Calculated properties

Compound	Space group	Method	Result
Gd2ReB6	Pbam	DFT-r2SCAN	partial DOS of Gd 5d states at E_F per eV and Gd atom 0.17; partial DOS of Gd 4f states at E_F per eV and Gd atom 0.036; partial DOS of Re 5d states at E_F per eV and Re atom 0.86; partial DOS of B 2p states at E_F per eV and B atom 0.12
Al2FeTi	F-43m, No. 216	DFT-r2SCAN	partial DOS of Ti 3d states at E_F per eV and Ti atom 0.17; partial DOS of Fe 3d states at E_F per eV and Fe atom 0.24; partial DOS of Al 3p states at E_F per eV and Al atom 0.063
ThCr2Si2-type Co2PrSi2	-	DFT-r2SCAN	partial DOS of Pr 5d states at E_F per eV and Pr atom 0.55; partial DOS of Co 3d states at E_F per eV and Co atom 0.62; partial DOS of Si 3p states at E_F per eV and Si atom 0.23
YHfPt4Si2	Amm2	DFT-r2SCAN	partial DOS of Y 4d states at E_F per eV and Y atom 0.25; partial DOS of Hf 5d states at E_F per eV and Hf atom 0.38; partial DOS of Pt 5d states at E_F per eV and Pt atom 0.20; partial DOS of Si 3p states at E_F per eV and Si atom 0.27
SrRh4B4	P42/n	DFT-r2SCAN	partial DOS of Sr 4d states at E_F per eV and Sr atom 0.27; partial DOS of Rh 4d states at E_F per eV and Rh atom 0.64; partial DOS of B 2p states at E_F per eV and B atom 0.23
RhMgSb	Pnma, No. 62	DFT-r2SCAN	partial DOS of Rh 4d states at E_F per eV and Rh atom 0.80; partial DOS of Sb 5s states at E_F per eV and Sb atom 0.055; partial DOS of Sb 5p states at E_F per eV and Sb atom 0.54
ZnAgCuZr	F-43m, No. 216	DFT-r2SCAN	partial DOS of Zr 4d states at E_F per eV and Zr atom 0.98; partial DOS of Cu 3d states at E_F per eV and Cu atom 0.076; partial DOS of Ag 4d states at E_F per eV and Ag atom 0.097; partial DOS of Zn 3d states at E_F per eV and Zn atom 0.014
Co7Fe	P4/mmm, No. 123	DFT-r2SCAN	partial DOS of Fe 3d states at E_F per eV and Fe atom 0.51; partial DOS of Co 3d states at E_F per eV and Co atom 0.60